Calculated properties

transition-state theory on rev-vdW-DF2//r2SCAN+rVV10 run on bare Cu(111) surface, reaction Ru(EtCp)(dmpd) → C14H19Ru* + H* (by C-H scission; Ru(EtCp)(dmpd) = (2,4-dimethylpentadienyl)(ethylcyclopentadienyl)ruthenium), 0.88 nm² cell, gas at 10 Pa (remark: this method missed its lab check on sticking probabilities; assumes that the H is carried off; crowded by its periodic images) finished: log10 of the site-normalized net reaction rate in s⁻¹ at 150 °C, with competing channels neglected = -3.3, log10 of the site-normalized net reaction rate in s⁻¹ at 250 °C, with competing channels neglected = -2.9, log10 of the site-normalized net reaction rate in s⁻¹ at 350 °C, with competing channels neglected = -2.6, log10 of the site-normalized net reaction rate in s⁻¹ at 450 °C, with competing channels neglected = -2.3
transition-state theory on r2SCAN+rVV10 run on a-SiO2 (4.1 OH/nm²), reaction O-[C5H15N2Si]* + HfCl4 → O-HfCl3* + [C5H15N2Si]Cl at a full inhibitor layer of tris(dimethylamino)(methyl)silane (bound by SiMe(NMe2)3 + H* → SiC5H15N2* + C2H7N; 1.4 per nm²), 1.45 nm² cell, gas at 10 Pa (remark: not checked against measurements; an unconfirmed saddle; one patch of a glass that a learned potential made; other bonds change too; the slab has a lower form; with estimated vibrations) finished: log10 of the site-normalized net reaction rate in s⁻¹ at 150 °C, with competing channels neglected = -8.6, log10 of the site-normalized net reaction rate in s⁻¹ at 250 °C, with competing channels neglected = -7.0, log10 of the site-normalized net reaction rate in s⁻¹ at 350 °C, with competing channels neglected = -5.9
transition-state theory on rev-vdW-DF2//r2SCAN+rVV10 run on amorphous Si3N4 at coverages of 4.3 NH2/nm² and 4.3 NH/nm² after conversion of one N-H* site to N-WCl4* by WCl5 with release of HCl, reaction WCl4* + H2 → WHCl3* + HCl, 1.16 nm² cell, gas at 10 Pa (remark: not checked against measurements; its edge-sharing tetrahedra may be unusually reactive; one patch of a glass that a learned potential made; the slab has a lower form) finished: log10 of the site-normalized net reaction rate in s⁻¹ at 150 °C, with competing channels neglected = -11.6, log10 of the site-normalized net reaction rate in s⁻¹ at 250 °C, with competing channels neglected = -8.9, log10 of the site-normalized net reaction rate in s⁻¹ at 350 °C, with competing channels neglected = -7.1, log10 of the site-normalized net reaction rate in s⁻¹ at 450 °C, with competing channels neglected = -5.8
transition-state theory on r2SCAN+rVV10 run on bare Ru(0001) surface, reaction [C2H3O2]* + HfCpCl3 → Cl* + [C2H3O2]Hf(C5H5)Cl2* (HfCpCl3 = trichloro(cyclopentadienyl)hafnium) at a full inhibitor layer of acetic acid (bound by AcOH → C2H3O2* + ½ H2; 7.6 per nm²), less one molecule per cell,, 1.57 nm² cell, gas at 10 Pa (remark: not checked against measurements; with estimated vibrations) finished: log10 of the site-normalized net reaction rate in s⁻¹ at 150 °C, with competing channels neglected = -6.7, log10 of the site-normalized net reaction rate in s⁻¹ at 250 °C, with competing channels neglected = -5.8, log10 of the site-normalized net reaction rate in s⁻¹ at 350 °C, with competing channels neglected = -5.2
transition-state theory on r2SCAN+rVV10 run on bare W(110) surface, reaction HfCp(NMe2)3 → C11H22HfN3* + H* (by C-H scission; HfCp(NMe2)3 = (cyclopentadienyl)tris(dimethylamido)hafnium) at a full inhibitor layer of CF3COOH (bound by CF3COOH → C2OF3* + O* + ½ H2; 3.4 per nm²), less one molecule per cell,, 1.48 nm² cell, gas at 10 Pa (remark: not checked against measurements; a product has no bond to the surface, and might desorb; assumes that the H is carried off; with estimated vibrations) finished: log10 of the site-normalized net reaction rate in s⁻¹ at 150 °C, with competing channels neglected = 4.1, log10 of the site-normalized net reaction rate in s⁻¹ at 250 °C, with competing channels neglected = 4.1, log10 of the site-normalized net reaction rate in s⁻¹ at 350 °C, with competing channels neglected = 4.0
transition-state theory on rev-vdW-DF2//r2SCAN+rVV10 run on bare TiN(100) slab, reaction [C2H5O]* + Mo(PhEt)2 → [C2H5O]Mo(PhEt)* + PhEt (Mo(PhEt)2 = bis(ethylbenzene)molybdenum) at a full inhibitor layer of ethanol (bound by EtOH → C2H5O* + ½ H2; 6.7 per nm²), less one molecule per cell,, 1.78 nm² cell, gas at 10 Pa (remark: not checked against measurements; an unconfirmed saddle; the separated products may be too high; with estimated vibrations) finished: log10 of the site-normalized net reaction rate in s⁻¹ at 150 °C, with competing channels neglected = -24.6, log10 of the site-normalized net reaction rate in s⁻¹ at 250 °C, with competing channels neglected = -20.3, log10 of the site-normalized net reaction rate in s⁻¹ at 350 °C, with competing channels neglected = -17.3
transition-state theory on rev-vdW-DF2//r2SCAN+rVV10 run on a-Al2O3 (7.2 OH/nm²), reaction RuCp2 → Ru(C5H5)* + C5H5* (RuCp2 = bis(cyclopentadienyl)ruthenium), 1.11 nm² cell, gas at 10 Pa (remark: this method missed its lab check on sticking probabilities; a higher saddle may lie on the way; one patch of a glass that a learned potential made; the product can fall back, so it assumes a further step that takes 1 s; the saddle covers only part of the step; the saddle may be that of another motion; the slab has a lower form; with estimated vibrations) finished: log10 of the site-normalized net reaction rate in s⁻¹ at 150 °C, with competing channels neglected = -37.8, log10 of the site-normalized net reaction rate in s⁻¹ at 250 °C, with competing channels neglected = -33.2, log10 of the site-normalized net reaction rate in s⁻¹ at 350 °C, with competing channels neglected = -30.1, log10 of the site-normalized net reaction rate in s⁻¹ at 450 °C, with competing channels neglected = -27.8
transition-state theory on r2SCAN+rVV10 run on a-HfO2 (6.7 OH/nm²), reaction HfCl4 → HfCl3* + Cl* at a full inhibitor layer of hexanethiol (bound by HexSH + OH* → C6H13S* + H2O; 4.2 per nm²), less one molecule per cell,, 1.19 nm² cell, gas at 10 Pa (remark: not checked against measurements; an unconfirmed saddle; one patch of a glass that a learned potential made; the product can fall back, so it assumes a further step that takes 1 s; with estimated vibrations) finished: log10 of the site-normalized net reaction rate in s⁻¹ at 150 °C, with competing channels neglected = -8.6, log10 of the site-normalized net reaction rate in s⁻¹ at 250 °C, with competing channels neglected = -6.9, log10 of the site-normalized net reaction rate in s⁻¹ at 350 °C, with competing channels neglected = -5.7
transition-state theory on optB88-vdW//r2SCAN+rVV10 run on bare Mo(110) surface, reaction MoO2Cl2 → MoOCl2* + O* at a full inhibitor layer of butanal (bound by butanal → C4H7O* + ½ H2; 5.9 per nm²), 1.54 nm² cell, gas at 10 Pa (remark: not checked against measurements; from a constrained structure, not a true saddle; the adsorbed precursor is ionized, so this holds only at about one per cell; the rate leaves out the wait in a deeper state, so may be far too fast; the top may be a constrained point on the way into the layer; with estimated vibrations) finished: log10 of the site-normalized net reaction rate in s⁻¹ at 250 °C, with competing channels neglected = -7.3, log10 of the site-normalized net reaction rate in s⁻¹ at 400 °C, with competing channels neglected = -6.1, log10 of the site-normalized net reaction rate in s⁻¹ at 550 °C, with competing channels neglected = -7.1